Calculated properties

crystal; case; functional; result
the transition state of the gas-phase protolysis Ga(CH3)3 + CH3CH(CH3)OH → Ga(CH3CH(CH3)O)(CH3)2 + CH4; singlet path; ωB97X-D3(BJ); "length of the forming H–C bond 1.43 Å; H–C Mayer bond order (forming bond) 0.45"
product complex of the gas-phase protolysis Rh(EtCp)(cod) + CH3OH → Rh(CH3O)(cod) + EtCpH; "singlet; EtCpH: 1-ethylcyclopentadiene, cod: 1,5-cyclooctadiene"; ωB97X-D3(BJ); "H–C separation for the bond created by the reaction 1.10 Å; H–C Mayer BO (bond made in the reaction) 0.91"